Q: What does r2SCAN+rVV10 give for the reaction O-H* + O-SiH2(NEt2)* → (O)2SiH2* + HNEt2 (later ligand exchange; following O-H* + SiH2(NEt2)2 → O-SiH2(NEt2)* + HNEt2; the grafted Si is bonded to one O of the surface) on 2×1-reconstructed silicon (100) surface with each dimer capped by one OH and one H, every OH at the same end along the row (A_cell = 1.18 nm²)?
A: The H-N distance at the transition state (a bond that the reaction forms) is 1.05 Å, the Si-O distance at the transition state (a bond that the reaction forms) is 2.40 Å, the O-H distance at the transition state (a bond that the reaction breaks) is 1.63 Å and the Si-N distance at the transition state (a bond that the reaction breaks) is 1.88 Å.

Task: estimate the r2SCAN+rVV10 result for the reaction NH3 → NH2* + H* (dissociative adsorption) on clean platinum (111) surface (in-plane supercell area 1.07 nm²) (remark: its electronic state is in doubt).
Answer: H-N distance at the transition state (a bond that the reaction breaks) 1.83 Å and lower bound on the transition state's imaginary frequency 467 cm-1

Q: What does r2SCAN+rVV10 give for the reaction NMe2* + H* → HNMe2 (ligand's removal by adsorbed hydrogen; following HNMe2 → NMe2* + H*) on clean copper (111) surface (in-plane supercell area 0.88 nm²)?
A: The H-N distance at the transition state (a bond that the reaction forms) is 1.77 Å, the H-Cu distance at the transition state (a bond that the reaction breaks, shortest of 3) is 1.73 Å, the H-Cu distance at the transition state (a bond that the reaction breaks, longest of 3) is 3.48 Å, the N-Cu distance at the transition state (a bond that the reaction breaks, shorter of two) is 1.96 Å, the N-Cu distance at the transition state (a bond that the reaction breaks, longer of two) is 2.81 Å and the lower bound on the transition state's imaginary frequency is 993 cm-1.